compound & case & method & result \\
\hline
gaseous Mo(PF3)5 & name: pentakis(trifluorophosphine)molybdenum & ωB97X-D3(BJ) & Hirshfeld charge on the Mo atom 0.01 e; least positive Hirshfeld charge on one trifluorophosphine ligand -0.06 e; most positive Hirshfeld charge on one trifluorophosphine ligand 0.01 e \\
gaseous MoH3⁻ & quintet, anion of: molybdenum trihydride & ωB97X-D3(BJ) & Hirshfeld charge on the Mo atom -0.15 e; least positive Hirshfeld charge on one H atom -0.32 e; most positive Hirshfeld charge on one H atom -0.27 e; Hirshfeld spin population on the Mo atom 3.87; Hirshfeld spin population on each H atom 0.04 \\
gaseous MoMe(CO) & name: carbonyl(methyl)molybdenum & ωB97X-D3(BJ) & Hirshfeld charge on the Mo atom 0.37 e; Hirshfeld charge on the methyl ligand -0.32 e; Hirshfeld charge on the carbonyl ligand -0.05 e; Hirshfeld spin population on the Mo atom 4.43; Hirshfeld spin population on the methyl ligand 0.10; Hirshfeld spin population on the carbonyl ligand 0.46 \\
gaseous Mo(iPrCp)2 & name: bis(isopropylcyclopentadienyl)molybdenum & ωB97X-D3(BJ) & Hirshfeld charge on the Mo atom 0.36 e; Hirshfeld charge on each isopropylcyclopentadienyl ligand -0.18 e; Hirshfeld spin population on the Mo atom 1.64; Hirshfeld spin population on each isopropylcyclopentadienyl ligand 0.18 \\
gaseous MoO2F2⁺ & doublet, cation of: difluorodioxomolybdenum & ωB97X-D3(BJ) & Hirshfeld charge on the Mo atom 1.33 e; least positive Hirshfeld charge on one O atom -0.09 e; most positive Hirshfeld charge on one O atom -0.01 e; Hirshfeld charge on each F atom -0.11 e; Hirshfeld spin population on the Mo atom -0.14; lowest Hirshfeld spin population on one O atom 0.31 \\
gaseous Mo(CO)(CNMe)⁻ & doublet, anion of: carbonyl(methyl isocyanide)molybdenum & ωB97X-D3(BJ) & Hirshfeld charge on the Mo atom -0.02 e; Hirshfeld charge on the carbonyl ligand -0.47 e; Hirshfeld charge on the methyl isocyanide ligand -0.51 e; Hirshfeld spin population on the Mo atom 1.10; Hirshfeld spin population on the carbonyl ligand -0.05; Hirshfeld spin population on the methyl isocyanide ligand -0.06 \\
gaseous MoBr(CO) & name: bromo(carbonyl)molybdenum & ωB97X-D3(BJ) & Hirshfeld charge on the Mo atom 0.34 e; Hirshfeld charge on the Br atom -0.31 e; Hirshfeld charge on the carbonyl ligand -0.03 e; Hirshfeld spin population on the Mo atom 4.39; Hirshfeld spin population on the Br atom 0.14; Hirshfeld spin population on the carbonyl ligand 0.48 \\
gaseous MoH(CO)⁺ & quintet, cation of: carbonylhydridomolybdenum & ωB97X-D3(BJ) & Hirshfeld charge on the Mo atom 0.86 e; Hirshfeld charge on the H atom -0.07 e; Hirshfeld charge on the carbonyl ligand 0.21 e; Hirshfeld spin population on the Mo atom 3.77; Hirshfeld spin population on the H atom 0.01; Hirshfeld spin population on the carbonyl ligand 0.22 \\